According to MEAM (force field), CuCo4 [I4/m] has a Voigt–Reuss–Hill shear modulus of 71.68 GPa, a Hill-averaged Young's modulus of 188.3 GPa, an elastic stiffness coefficient c11 of 277.6 GPa, an elastic stiffness coefficient c12 of 137.3 GPa, an elastic stiffness coefficient c13 of 129.3 GPa and an elastic stiffness coefficient c33 of 196.3 GPa.

At the r2SCAN+SOC level, the (010) ZrY5Sb6 surface [C2/m] (6.4 Å thick film) shows a workfunction of 3.51 eV.

According to DFT (r2SCAN), the point defect P_Ge (site 2 of 7) in Sn2Si5Ge7 [P1] (on 1 of 14 sublattice sites) has a theoretical widest band gap in the vicinity of the Fermi level of 0.503 eV and a theoretical E_gap (HOMO-LUMO) of 0.000 eV.

According to r2SCAN+SOC, the (010) Mo3Ti surface [Cmmm] (9.0 Å thick film) has a workfunction of 4.61 eV.

At the MACE-MPA-0 (machine-learned potential) level, Hf3Ta3W2C8 [P2/m] shows a V/N of 11.4 Å³/atom.

At the DFT (r2SCAN) level, SnV8 [I4/mmm] shows a lattice parameter along the a axis of 9.133 Å, a lattice parameter c of 3.073 Å, a mass density of 6.819 g/cm3, a mean nearest-neighbor separation of 2.520 Å and a V–neighbour distance averaged over the 2 closest atoms of 2.489 Å.

At the DFT (r2SCAN) level, the point defect Sr_i× in Au2SrBa4O8 [I4/mmm] (30-atom host supercell) (remark: doubtful) shows a total magnetic moment per cell of 1.93 μB and a max. atomic spin moment ms of 0.436 μB.

According to DFT (r2SCAN), the point defect Fe_Ni (5-fold site) in Ni3CoY2As4 [C222] (on 1 of 9 sublattice sites) (remark: doubtful) has an energy of substitution of 0.94 eV.

At the r2SCAN+rVV10 level, SnAu2Y2 [P4_2/mnm] shows a density of states within about 0.4 eV of the Fermi energy of 0.420 states/eV per atom.

According to PET-OMAD-S (machine-learned potential), the (0001) Ga3Cu3Pd surface [P6_3/m] (8.3 Å thick film) has a surface energy γ of 1.01 J/m².

At the DFT (r2SCAN) level, the (001) GaScMg surface [Pnma] (12.4 Å thick film) shows a mean nearest-neighbor separation of 2.765 Å, a z_max − z_min of the slab's atomic positions of 11.60 Å and a smallest interatomic separation of 2.671 Å.

At the DFT (r2SCAN) level, La4Pt3Au [Pm-3m] shows a density of states within about 0.4 eV of the Fermi energy of 0.502 states/eV per atom.

According to DFT-PBEsol, VZr3N [C2/m] has a density of states within about 0.4 eV of the Fermi energy of 0.895 states/eV per atom.

At the evGW@r2SCAN level, orthorhombic Bi2SiO5 [Cmc2_1] shows a photon energy at which the absorption coefficient reaches 10 μm⁻¹ of 5.758 eV, a R at 589 nm of 12.53 %, an optical constant n at 589 nm of 2.096, a k at 589 nm of 0.000, an optical constant n at 193 nm of 3.179 and a k at 193 nm of 1.245.

According to DFT (LDA), the point defect S_Te in stannite SnHgCu2Te4 (on 1 of 16 sublattice sites) (remark: doubtful: it includes the strain energy of another functional's geometry) has an energy of substitution of -0.38 eV.

At the SevenNet-l3i5 (machine-learned potential) level, AlZn3Zr4 [P4/mmm] shows a V/N of 18.8 Å³/atom.